Calculations on Si_Zn in zinc-blende ZnTe with r2SCAN+rVV10 yield a silicon Bader net charge at a total defect charge of -2 of 0.20 e.
Calculations on an Al atom (bonded to 3 C, and to O of the surface) of intact adsorbed AlMe3 on a-Si₂N₂O with 1.7 NH₂/nm², 3.4 OH/nm² and 3.4 NH/nm² (coverage 0.85 × 10¹⁴ cm⁻²) with HSE06 ΔSCF on r2SCAN+rVV10 geometries (remark: its lab check passed, but had no case like this; one small patch, and a learned potential made the glass; the surface is metastable, as it has a lower form; its calibration, in a metal, may not carry over) yield an Al 2p3/2 core ionization energy (relative to the vacuum level of the surface with no adsorbate, calibrated using one experimental peak) of 77.11 eV.
With ωB97X-D3(BJ), we obtain for the metathesis reaction HfH₂I₂ + BH₃ → HfH₃I + BH₂I in the gas phase a length of the newly formed Hf–H bond in the first product of 1.84 Å, a first-product Mayer bond order for the newly created Hf–H bond of 0.97, a first product's Hirshfeld charge on hafnium of 0.66 e, a d(B–I) of the new bond in the second product of 2.10 Å, a Mayer bond order of the new B-I bond in the second product of 1.36 and a Hirshfeld (stockholder) charge on the second product's B atom of 0.12 e.
With HSE, we obtain for C_Si–Mg_Si in 4H-SiC (first defect on the hexagonal (h) and second on the cubic (k) Si site, net magnetic moment 3 μB when the charge is +1 and 2 μB when it is 0) (remark: the spin is unsure; such energies were too low in their lab check) a vertical transition energy for radiative electron capture, initial charge state +1 of 2.49 eV, an E_opt (vertical), electron photoionization to the conduction band from charge 0 of 3.13 eV and a vertical hole photoionization energy of the defect in charge state +1 of 0.65 eV.
With RPBE, we obtain for the Cr monomer at an A step (square microfacet) on Ir(111) (remark: the same calculation in r2SCAN+rVV10 missed its lab check on barriers) a terrace hopping barrier, upper terrace of 0.165 eV, an activation energy for adatom hopping along the foot of the step of 0.628 eV, a step-down diffusion barrier via the hopping mechanism, relative to the upper-edge site of 0.336 eV, a saddle-point energy for hopping down the step relative to the terrace-diffusion saddle point of 0.166 eV, an activation energy for step descent via the exchange mechanism, starting at the upper edge of 0.732 eV and an excess energy of the exchange-descent transition state over the terrace-diffusion transition state of 0.562 eV.
With GGA-PBEsol, we obtain for Ru substituting for Al at the coincidence interface of NiAl(110) with O-terminated α-quartz SiO2(0001) (one solute atom per 1.74 nm², matched at 15:8 surface cells, rotated by 30°, SiO2 strained by 2.9% and 0.8%) (remark: the same calculation in r2SCAN missed its lab check; an idealized interface, with no sites tried inside the SiO2; the partner has distorted; the conductor would break within itself first; the fracture surfaces are metastable; the bare oxygen-rich face may have a lower form) a Rice-Wang embrittlement energy per solute atom, signed negative for embrittlers and positive for cohesion enhancers, solute ending up on the NiAl fracture surface of -1.03 eV.
Calculations on substitutional Mn on the Ru sublattice at the Σ9 (221)/[1-10] STGB in CsCl-type RuAl (solute on the Ru site 2.9 Å away from the interface plane, boundary area of 0.80 nm² per solute atom) with r²SCAN (remark: not checked against measurements) yield an energy of the segregated solute minus that of the solute on a substitutional site in bulk RuAl of -0.35 eV.
With RPBE//r2SCAN+rVV10, we obtain for the etch step (*Si)SiF3 + Br(g) → *Si• + SiBrF3(g) (Br• breaking the last Si-Si back bond; once the site has reacted with 2 F2) on Si(110) with one F bonded to every outermost Si atom (1.25 nm² supercell) (remark: r2SCAN+rVV10 missed its lab check on barriers; a lower path may exist; semilocal DFT tends to lower or remove radicals' barriers; without the halogen atom's spin-orbit coupling) an apparent activation barrier relative to the separated reactants of 0.58 eV.
With r2SCAN on r2SCAN+rVV10 geometries, we obtain for an isolated slab with 6 metal-atom layers built from bulk P21/c Hf₀.₅Zr₀.₅O₂ in the (001) orientation (2×1 cell with Hf and Zr in alternating planes, unpassivated surfaces, 2 La replacing Hf and 1 O vacancy per 53-Å² cell, dopants centrally placed) (remark: not checked against measurements) an energy of solution of lanthanum from hexagonal La₂O₃, forming monoclinic HfO₂ of 0.479 eV per La.
With HISS, we obtain for In_Zn–V_O in B4 ZnO (spin state with total moment 1 μB for defect charge +2 and 0 μB for defect charge +1) (remark: one charge is never the lowest (negative U); the pair isn't bound at some charges) a mass-weighted lattice relaxation ΔQ between the +2 and +1 charge states of 5.04 amu^½ Å and a maximum atomic displacement between charge states +2 and +1 of 0.30 Å.
With optB86b-vdW, we obtain for a bilayer of GaSe-type GaInS2 (S-In-Ga-S from the bottom) on GaSe in AbbA AccA stacking (stacking sequence read from the bottom up, capital letters denote anions, lattice-matched by strain) (remark: not checked against measurements; sensitive to the choice of valence shells) an E − E(AbbA BaaB) of 69.82 meV per unit cell and an interlayer spacing d (between the facing atomic planes) of 3.735 Å.
Calculations on the etch step *Hf + *OH + HF(g) + NH3(g) → *Hf-F + H2O(g) + NH3(g) (HF turning OH into H2O, with NH3 as the proton's relay) on amorphous HfO2 with 6.7 OH per nm² (1.19 nm² cell) with r2SCAN+rVV10 (remark: one patch of a glass that a learned potential made; the saddle covers only a later part of the step) yield an O-Hf interatomic distance at the saddle point, longer of two bonds the reaction breaks of 3.91 Å and a lower bound on the imaginary frequency of the transition state of 136 cm⁻¹.